Calculated properties

Q: What does r2SCAN give for an In atom (bonded to 6 O; to 5 O without the defect; 3.97 Å from the defect) at interstitial H (charge +1; as a hydroxyl; nearest metals In at 2.3 Å, Ga at 2.4 Å, In at 2.5 Å, Ga at 2.6 Å and Ga at 2.9 Å) in amorphous InGaZnO4 (remark: such values missed their lab check, which had only other elements; a learned potential made the glass; the sign means little, as η is near 1)?
A: The C_Q (e²qQ/h) of ¹¹⁵In is 257 MHz and the electric field gradient asymmetry parameter is 0.99.